Calculated properties

AcAuZn (P63/mmc) | DFT (r2SCAN) | reflectance (450 nm): 53 % | reflectance (550 nm): 71 % | reflectance (633 nm): 76 % | reflectance (650 nm): 76 %
intermetallic Ba3Au3In8 (Immm) | DFT (r2SCAN) | reflectance (450 nm): 62 % | reflectance (550 nm): 62 % | reflectance (633 nm): 60 % | reflectance (650 nm): 60 %
rhodium zinc silicide (Rh3Zn2Si2) (R-3m) | DFT (r2SCAN) | reflectance (450 nm): 49 % | reflectance (550 nm): 57 % | reflectance (633 nm): 50 % | reflectance (650 nm): 51 %
Mg4TaNb3N8 (R-3m) | DFT (r2SCAN) | reflectance (450 nm): 31 % | reflectance (550 nm): 19 % | reflectance (633 nm): 14 % | reflectance (650 nm): 27 %
intermetallic Sr6PdPt (R-3) | DFT (r2SCAN) | reflectance (450 nm): 45 % | reflectance (550 nm): 61 % | reflectance (633 nm): 67 % | reflectance (650 nm): 67 %
intermetallic Y2NiRu3 (R-3m) | DFT (r2SCAN) | reflectance (450 nm): 60 % | reflectance (550 nm): 68 % | reflectance (633 nm): 69 % | reflectance (650 nm): 69 %
silver gold germanide (Ag5Au2Ge) (Pbam) | DFT (r2SCAN) | reflectance (450 nm): 68 % | reflectance (550 nm): 74 % | reflectance (633 nm): 75 % | reflectance (650 nm): 76 %
intermetallic Ca3LaSn12 (P4/mmm) | DFT (r2SCAN) | reflectance (450 nm): 74 % | reflectance (550 nm): 81 % | reflectance (633 nm): 81 % | reflectance (650 nm): 82 %